crystal, symmetry, case, method, lowest optical-branch frequency at the BZ center (negative for an imaginary mode) [cm⁻¹]
CaPb3I8, -, "two-dimensional crystal, biaxially strained in plane by +0.75%", r2SCAN+rVV10, 25.42
strontium digallide, P6/mmm, -1.5% [1-100] uniaxial strain, optB88-vdW, 79.20